First-principles data

formula, space group, case, method, remark, result
bixbyite In2O3, -, interstitial Ta, HSE, this charge state isn't settled, dNN(Ta–O) at q = +5 1.94 Å; dNN(Ta–O) at q = +4 1.93 Å
alpha-Al2O3, -, "F-vacancy pair (F_O–V_Al), charge -1, spin 1/2, about C1 symmetry, nucleus: Al with 6 O at 1.75 to 2.08 Å, 1.94 Å from the atom with the most spin", r²SCAN on HSE06 geometries, -, quadrupole coupling constant CQ(²⁷Al) -5.62 MHz; N↑ − N↓ in the atom's Voronoi cell -0.006 electrons
thermal ALD of Ni2Si on Ni-terminated δ-Ni2Si(100) (b < a < c setting) using Ni(PF3)4 followed by SiH2Cl2, -, "doses: 10 Pa for 2 s then 100 Pa for 10 s, with 5 s purges", a mean-field microkinetic model on optB88-vdW//rev-vdW-DF2 (worse than guessing on published processes), "this model missed its lab check; growth from the precursor alone may be false; some by-products' volatility is assumed; unlimited, CVD-like growth from an endless supply of gas, off the film's composition", net growth per cycle (GPC) of Ni at 300 °C 1.0 atoms/nm²; net growth per cycle (GPC) of Si at 300 °C 1.7 atoms/nm²
a-InGaZnO (In:Ga:Zn = 2:1:2), -, "O atom (bonded to 2 In and 1 Zn; 2.73 Å from the defect) at an O vacancy holding one H (charge -1; as H on metal; the missing O was bonded to 3 In and 1 Ga; nearest metals Ga at 1.6 Å, In at 2.2 Å, In at 2.4 Å, In at 2.5 Å and Ga at 3.4 Å)", r²SCAN, "such values missed their lab check; a learned potential made the glass; the structure isn't a minimum in HSE06; it may ionize in a larger cell; metals trap two of the electrons, and in HSE06 such forms are almost never as stable as charge +1", electric quadrupole coupling constant C_Q of the O-17 nucleus 4.33 MHz; quadrupole asymmetry parameter η 0.42
InGaZnO4, P2/m, "Sn-O pair (Sn_Ga–O_i), Ga and Zn ordered in rows, charge -1, Cs symmetry, local vibrational mode: the 2nd highest of 2 found about its light atoms, mainly a stretch of Sn-O", r²SCAN, "its lab check passed, but had no case like this; further local modes may be missing", harmonic ¹⁶O → ¹⁸O isotope shift for the defect O atom -17.4 cm-1
HfO2 (Pca2₁) doped with Te at 6.25% of the cation sublattice, -, "unstressed, one Hf30Te2O64 special quasi-random structure, single-domain, long axis labelled 1, positive 3 along the polarization relative to the fluorite parent phase", r²SCAN, not checked against measurements, "d33 -0.8 pm/V; d31 -4.3 pm/V; d32 -1.3 pm/V; d15 -3.4 pm/V; d24 6.4 pm/V; thin-film piezoelectric coefficient d33,f along c, substrate-clamped -2.42 pm/V"
a-In-Zn-O (In:Zn = 1:3) containing an F_i defect, -, "charge -1, as a fluoride ion, with F bonded to Zn at 2.04 Å, Zn at 2.11 Å, In at 2.56 Å", r²SCAN, a learned potential made the glass, wavenumber of the highest harmonic normal mode of the defect in a frozen host 325 cm-1; Bader charge q_Bader of that F -0.81 e
gas-phase bond cleavage in TaCl5(AsH3)⁻ yielding TaCl4(AsH3) + Cl⁻, -, -, ωB97M-V//ωB97X-D3(BJ), not checked against measurements, dissociation energy at 0 K 2.55 eV
MgO, Fm-3m, "C on O's site, charge +4, atom: O with 1 C at 1.47 Å and 6 Mg at 2.15 to 2.46 Å, 1.5 Å from the defect", PBEsol ΔSCF on r²SCAN geometries, such values missed their lab check, O 1s XPS chemical shift relative to the defect-free host 3.66 eV
monoclinic HfO2, P2_1/c, "Ca incorporated on the Hf sublattice, using elemental reference phases for the atomic chemical potentials", r²SCAN with HSE06 band edges, not checked against measurements, formation energy ΔEf with the Fermi level at the center of the bandgap 3.46 eV; stable charge state q at midgap EF -2 e
bare W(110), -, "C atom (in CO; bonded to O, and to 2 W of the surface) of reacted CoCp(CO)2 (split into C6H5CoO (on W) and CO (on W)), coverage 0.88 per nm²", PBEsol ΔSCF on r²SCAN+rVV10 geometries, not checked against measurements; other products may be lower, "ΔBE(C 1s) vs. C bonded to O and Co in CpCo(CO)2(g), adsorbate-free work function added -2.67 eV"
cubic Laves phase SrPd2, -, r2SCAN-optimized geometry, LAK + Boltzmann transport with a constant relaxation time, the same calculation in r2SCAN missed its lab check on Hall coefficients for a constant mean free path; the mean Hall coefficient's sign depends on the scattering that is assumed, low-field ordinary Hall constant at 295 K (positive if hole-like) 1.23 ×10⁻¹⁰ m³/C